Calculated properties

Q: What does DFT (LDA) give for Cs2FBr (space group R-3m) (remark: doubtful: it includes the strain energy of another functional's geometry)?
A: The E_form is -2.38 eV atom⁻¹.

Task: estimate the MACE-MPA-0 (machine-learned potential) result for W6RhNi (space group Pm-3).
Answer: E_form 0.07 eV atom⁻¹